Calculated properties

Formula	Space group	Functional	Average volume per atom [A^3/atom]
CaMg3Si4O12	C2	r2SCAN+rVV10	11